DFT results

crystal, case, method, remark, electron injection barrier at the electrode from which the polarization points away [eV], conduction-band offset from the electrode Fermi level (P toward the interface) [eV], depth of the valence-band maximum below the electrode Fermi level (P away from the interface) [eV], depth of the valence-band maximum below the electrode Fermi level (P toward the interface) [eV]
shorted metal-ferroelectric-metal structure of Pca2_1 Hf0.5Zr0.5O2(001) with W(110) as top and bottom electrodes, "8 cation planes thick, ordered alloy, bcc W strained to fit the film, abrupt single-domain model, polarization counted from cubic fluorite, with Ti in place of all the outermost cations at its top interface, polarized away from the top interface", HSE06 band edges on the r²SCAN+rVV10 line-up, this method missed its lab check, 2.23, 2.40, 3.57, 3.41